## rhombohedral Sc₄Ru₃Sn [R3̄m]
r2SCAN meta-GGA results
ρλ figure of merit along the worst transport axis: 18.9 ×10⁻¹⁶ Ω m²

## La2InSb [Cmcm]
r2SCAN+rVV10 results
ρλ figure of merit along the worst transport axis: 312 ×10⁻¹⁶ Ω m²

## hexagonal SrIr₂Zn₃ [P6/mmm]
r2SCAN meta-GGA results
ρλ figure of merit along the worst transport axis: 33.4 ×10⁻¹⁶ Ω m²

## hexagonal YV₆Sn₄Ge₂ [P6/mmm]
r2SCAN meta-GGA results
ρλ figure of merit along the worst transport axis: 41.8 ×10⁻¹⁶ Ω m²
transport spin polarisation: -20 %

## LaRh2Bi [Pnma]
r2SCAN meta-GGA results
ρλ figure of merit along the worst transport axis: 27.4 ×10⁻¹⁶ Ω m²

## tetragonal Mg₅ZnSn [P4/mmm]
r2SCAN meta-GGA results
ρλ figure of merit along the worst transport axis: 20.6 ×10⁻¹⁶ Ω m²

## La2Ir3PtSn4 [P-4m2]
r2SCAN meta-GGA results
ρλ figure of merit along the worst transport axis: 77.3 ×10⁻¹⁶ Ω m²

## tetragonal SrAg₂Al₂ [I4/mmm]
r2SCAN meta-GGA results
ρλ figure of merit along the worst transport axis: 17.6 ×10⁻¹⁶ Ω m²

## orthorhombic Ti₂Cu₄Zn [Immm]
r2SCAN meta-GGA results
ρλ figure of merit along the worst transport axis: 29.5 ×10⁻¹⁶ Ω m²

## hexagonal Ti₄CuAlN₂ [P6̄m2]
r2SCAN meta-GGA results
ρλ figure of merit along the worst transport axis: 24.0 ×10⁻¹⁶ Ω m²

## monoclinic La₄Zn₂N [C2/m]
r2SCAN meta-GGA results
ρλ figure of merit along the worst transport axis: 27.9 ×10⁻¹⁶ Ω m²

## orthorhombic Sc₃SnN [Cmmm]
r2SCAN meta-GGA results
ρλ figure of merit along the worst transport axis: 31.9 ×10⁻¹⁶ Ω m²